DFT results

formula & functional & remark & exchange-mechanism migration barrier of the adatom at the surface [eV] \\
\hline
single W adatom on Cu(100) with 0.25 ML Ru substituted into the top layer & r²SCAN+rVV10 & not checked against measurements; the adatom is metastable, as it's lower once it enters or rearranges the surface; the slab's magnetism may be an artefact; the added element's arrangement is assumed & 0.345 \\